Simulation summary

| formula | symmetry | method | result |
|---|---|---|---|
| Li2Cu3 | I4/mmm | r2SCAN, with independent particles | optical constant k of the film at 193 nm 1.31; film refractive index at 193 nm 0.67 |
| FeCo<sub>4</sub>Ni<sub>4</sub> | No. 139 | r2SCAN, with independent particles | optical constant k of the film at 193 nm 1.60; film refractive index at 193 nm 1.32; thickness for OD 3 at 193 nm 69 nm |
| SnSb<sub>2</sub>Te<sub>3</sub> | No. 156 | r2SCAN+rVV10, with independent particles | optical constant k of the film at 193 nm 1.46; film refractive index at 193 nm 1.32 |
| V3InN | Pm-3m | r2SCAN, with independent particles | optical constant k of the film at 193 nm 2.54; film refractive index at 193 nm 1.74; thickness for OD 3 at 193 nm 42 nm |
| Ho<sub>2</sub>PbC | No. 194 | r2SCAN, with independent particles | optical constant k of the film at 193 nm 1.46; film refractive index at 193 nm 1.35 |
| B2 ScZn | - | r2SCAN, with independent particles | optical constant k of the film at 193 nm 2.88; film refractive index at 193 nm 1.37; thickness for OD 3 at 193 nm 38 nm |
| ZrW<sub>2</sub> | No. 227 | r2SCAN, with independent particles | optical constant k of the film at 193 nm 2.97; film refractive index at 193 nm 1.77; thickness for OD 3 at 193 nm 36 nm |
| padmaite (BiPdSe) | - | r2SCAN, with independent particles | optical constant k of the film at 193 nm 1.54; film refractive index at 193 nm 1.53; thickness for OD 3 at 193 nm 71 nm |